Computed values

Within r2SCAN-D4/SMD//B3LYP-D4, the aqueous cleavage of the Si-N bond of Si(OH)3-N(SiH3)2 (a cluster model of silicon nitride) by two HF (3 further explicit waters, etchant at 1 mol/L, its parts already together, associative path) (remark: this method missed its lab check) is found to have a Gibbs energy of the product complex relative to the separated reactants (25 °C) of -25.6 kJ/mol. Within r2SCAN+rVV10//rev-vdW-DF2, the reaction CO* → C* + O* on Si-terminated TaSi2(10-12) precovered with 5.9 O per nm² (1.53 nm² surface supercell) (remark: the same calculation in rev-vdW-DF2 missed its lab check on clean surfaces' barriers; the barrier may be too high, as the path starts above the reactants' lowest state; the surface itself rearranges) is found to have an energy of the transition state less that on the clean surface, both relative to the gas of 0.15 eV. Within HSE, a tungsten-for-hafnium substitution (WHf) in HfO2 (hafnium oxide) (space group Pca2_1, no. 29) (charge -3, spin 1/2, about C1 symmetry, nucleus: Hf with 7 O at 2.03 to 2.28 Å, 3.04 Å from the atom with the most spin) (remark: hardly checked against measurements for such a metal; the electron may be partly the host's own; the isotropic part lacks core polarization) is found to have an isotropic ¹⁷⁷Hf hyperfine coupling a of -11.5 MHz and an axial ¹⁷⁷Hf hyperfine coupling b (A∥ = a + 2b) of 0.86 MHz. Within r2SCAN-D4/SMD//B3LYP-D4 with 12 explicit outer waters, the aqueous-phase ligand exchange between [Zr(OH)4(H2O)2] and C6H6O yielding [Zr(C6H5O)(OH)3(H2O)2] + H2O (ligand, in any protonation state: phenolate) (remark: not checked against measurements, and ωB97M-V/SMD's mean absolute error on binding constants is 2.5 log units) is found to have a log10 of the equilibrium constant at 25 °C of 2.6.